r²SCAN-D4//PBE0-D3(BJ) run on the gas-phase reaction SbEt3 + NH3 → SbEt2(NH2) + C2H6 (remark: not checked against measurements; the barrier from the reactants' complex may be much higher) finished: ΔH‡ (298 K), one step, relative to separated reactants = 181.4 kJ/mol
PBE0-D3(BJ) run on the gas-phase reaction ZnH(NEt2) → ZnH(NHEt) + C2H4 (remark: not checked against measurements) finished: single-step barrier height in enthalpy at 298 K = 262.9 kJ/mol, entropy of activation at 298 K and 1 bar (one step) = 8 J/(mol K)
r²SCAN-D4//ωB97X-D3(BJ) run on the gas-phase oxidative addition Rh(acac) + SiH2Cl2 → Rh(SiH2Cl)(acac)Cl, acac: acetylacetonate (remark: the same calculation in ωB97M-V missed its lab check on activation energies; a ground state's spin is unsure) finished: activation enthalpy ΔH‡ at 298 K for the triplet pathway from isolated reactants = -116.8 kJ/mol
CCSD(T)//PBE0-D3(BJ) run on gas-phase reaction SiMe3Cl + HF → SiMe3F + HCl (remark: not checked against measurements; the barrier from the reactants' complex may be much higher) finished: ΔH‡ (298 K), one step, relative to separated reactants = 119.2 kJ/mol
CCSD(T)//PBE0-D3(BJ) run on the gas-phase reaction CH3CH2CH2N(CH3)CH3 → HN(CH3)2 + CH3CHCH2 (remark: the same calculation in ωB97M-V missed its lab check on main-group barriers) finished: activation enthalpy of an individual reaction step at 298 K = 281.1 kJ/mol
r²SCAN+rVV10//PBE0-D3(BJ) run on gas-phase reaction AlH2(EtCp) → AlH2(CH3) + cyclo[C(CH2)CHCHCHCH] (remark: the same calculation in ωB97M-V missed its lab check on main-group barriers; a bond opens before this saddle, over an unknown barrier) finished: activation enthalpy of an individual reaction step at 298 K = 179.7 kJ/mol
ωB97M-V//ωB97X-D3(BJ) run on reaction of BCl3 with NH3 to form BCl2NH2 and HCl in the gas phase (remark: this method missed its lab check on activation energies) finished: H(TS) − H(separated reactants) at 298 K on the singlet (S = 0) surface = 16.5 kJ/mol
r²SCAN-D4//PBE0-D3(BJ) run on gas-phase reaction Al(nPr)Cl2 → AlHCl2 + propene (remark: the same calculation in ωB97M-V missed its lab check; the saddle lies below the separated products) finished: single-step barrier height in enthalpy at 298 K = 117.7 kJ/mol
rev-vdW-DF2//PBE0-D3(BJ) run on gas-phase reaction Cu(dmap)2 → CuH(dmap) + CH3N(CH3)CH2C(CH3)O, dmap: 1-dimethylamino-2-propoxide (remark: the same calculation in ωB97M-V missed its lab check on main-group barriers; the saddle lies below the separated products) finished: activation enthalpy of an individual reaction step at 298 K = 122.4 kJ/mol
CCSD(T)//ωB97X-D3(BJ) run on NbF5 + SiH2Cl2 → NbHF4 + SiHCl2F (gas-phase ligand exchange) (remark: not checked against measurements; its basis overbinds saddles with such heavy atoms, so the barrier is probably too low) finished: H(TS) − H(separated reactants) at 298 K on the singlet (S = 0) surface = 60.4 kJ/mol
CCSD(T)//PBE0-D3(BJ) run on gas-phase reaction BiH2Me → BiH + CH4 (remark: not checked against measurements; the products need a change of spin) finished: single-step barrier height in enthalpy at 298 K = 149.7 kJ/mol
PBE0-D3(BJ)//ωB97X-D3(BJ) run on gas-phase reaction Hf(CH3O)(MeCp)2(CH3) + C6H5OH → Hf(OC6H5)(MeCp)2(CH3) + CH3OH, second reactant: a molecular model of a phenolic hydroxyl; surface modeled: an oxidised carbon mask, or a resist (remark: not checked against measurements) finished: H(TS) − H(separated reactants) at 298 K on the singlet (S = 0) surface = -8.9 kJ/mol